DFT results

crystal  space group  case  method  remark  result
non-crystalline In–Ga–Zn oxide with [In]:[Ga]:[Zn] = 2:1:1  -  In atom (bonded to 6 O; 3.97 Å from the defect) at an O vacancy holding one H (charge +1; as H on metal; the missing O was bonded to 1 In, 2 Ga and 1 Zn; nearest metals Ga at 1.8 Å, Zn at 1.8 Å, In at 2.2 Å, Ga at 2.9 Å and In at 3.7 Å)  r2SCAN  not checked against measurements; a learned potential made the glass; without the cell's charged background, about 0.2 eV higher per unit of positive charge; with the core hole its sign may differ  initial-state In 1s binding-energy shift (relative to its element's mean in the defect-free film) -0.37 eV; initial-state In 1s binding-energy shift (relative to the same atom without the defect) -0.25 eV
vapour-phase abstraction Al(CH3CH(CH3)O)(CH3)2 + H → Al(CH3CH(CH2)O)(CH3)2 + H2  -  -  ωB97X-D3(BJ)  -  C-H distance (reacting bond in the first reactant) 1.10 Å; C-H Mayer bond order (reacting bond in the first reactant) 0.97; Hirshfeld charge on the Al in the first reactant 0.61 e; Hirshfeld charge on the C at the reaction site in the first reactant -0.12 e
elementary step CF2CCHC(CF2)O* → CFCCHC(CF2)O* + F* on the Al/Cu-terminated θ-CuAl2(101) surface  -  -  optB88-vdW//rev-vdW-DF2  the same calculation in rev-vdW-DF2 missed its lab check  activation barrier from the adsorbed reactant 0.40 eV
c-In2O3  -  substitutional zinc on the indium site adjacent to an indium monovacancy, first In site 6-coordinate by O, mean 2.18 Å, second In site 6-coordinate by O, mean 2.19 Å, spin-only moments 4 μB (charge +2) and 3 μB (charge +1)  HSE06  the same atoms are lower as another defect; the spin is unsure; the host itself traps this carrier about as well  transition level above valence band (+2/+1) 0.43 eV; transition level below conduction band (+2/+1) 2.17 eV
monoclinic ZrO2  P21/c  Os on Zr's site, charge -2, atom: O with 3 Zr at 2.07 to 2.13 Å, 2.9 Å from the defect  r2SCAN ΔSCF  such values missed their lab check  core-level O 1s binding-energy shift (relative to the same site in the perfect crystal) -0.97 eV; core-level O 1s binding-energy shift (relative to the mean over O's sites in the perfect crystal) -0.74 eV; initial-state part of the O 1s shift (relative to the same site in the perfect crystal) -0.90 eV; final-state (screening) part of the O 1s shift (relative to the same site in the perfect crystal) -0.07 eV
non-crystalline In–Ga–Zn oxide with [In]:[Ga]:[Zn] = 1:4:1  -  O atom (bonded to 2 Ga and 1 Zn at 1.86 to 1.91 Å), undefected host, quenched structure no. 7  r2SCAN with semicore states  such values missed their lab check; a learned potential made the glass  quadrupole coupling C_Q of ¹⁷O 5.78 MHz
the first transition state in the aqueous oxidation of the Si-Si bond of SiHF-Si on an edge of a ten-atom cage cut from silicon and capped with H, as on a (100) face (a cluster model of silicon) by peracetic acid with HF  -  3 further explicit waters, etchant at 1 mol/L, its parts already together, multistep oxidation; at this point: Si-O forms and H transfer  B3LYP-D4/C-PCM  -  Si-Si distance (bond to the leaving group) 2.350 Å; magnitude of the imaginary frequency 252 cm-1; Si-O distance (forming bond) 2.306 Å; angle between the forming bond and the bond to the leaving group 86 degrees
amorphous SiO2 with a surface OH density of 4.1 nm⁻²  -  O atom (in C3H9OSi; bonded to C and Si; accepting an H bond from O) of the adsorbed product of the step O-H* + SiHMe(OEt)2 → O-SiHMe(OEt)* + EtOH, coverage 0.69 × 10¹⁴ cm⁻²  PBEsol ΔSCF on r2SCAN+rVV10 geometries  its lab check passed, but had no case like this; one small patch, and a learned potential made the glass; the surface is metastable, as it has a lower form; the product may have lower forms  core-level O 1s binding energy (from the vacuum level of the adsorbate-free surface, calibrated to one measured line) 538.17 eV; core-level O 1s binding-energy shift (relative to the substrate's own line) 0.01 eV